Simulation summary

Al₇BN₈ in Cm, rhenium atom occupying a boron lattice site, chemically ordered alloy; DD-RSH-CAM (remark: spin-orbit coupling matters here, and is left out; less sure for a partly filled d or f shell); (4+/3+) defect level above the top of the valence band: 0.45 eV; (4+/3+) defect level below the bottom of the conduction band: 5.44 eV; (3+/2+) defect level above the top of the valence band: 0.75 eV; (3+/2+) defect level below the bottom of the conduction band: 5.14 eV; (2+/+) defect level above the top of the valence band: 2.56 eV; (2+/+) defect level below the bottom of the conduction band: 3.33 eV